rutile TiO2 by r²SCAN+U -> shear modulus 121 GPa, Young's modulus 310 GPa [observed: shear modulus = 115 GPa (rutile, isotropic average), Young's modulus = 283 GPa (rutile, ceramic)]
Li2Ni3Zn4 (P-3m1) by GGA-PBEsol -> shear modulus 41 GPa, Young's modulus 110 GPa
β-MnO2 (P42/mnm) by r²SCAN -> shear modulus 119 GPa, Young's modulus 309 GPa
FeB-type HfSi (Pnma) by GGA-PBEsol -> shear modulus 102 GPa, Young's modulus 253 GPa